Calculated properties

CoNi₃ (space group R-3m) by r2SCAN -> shear modulus 91 GPa, Young's modulus 240 GPa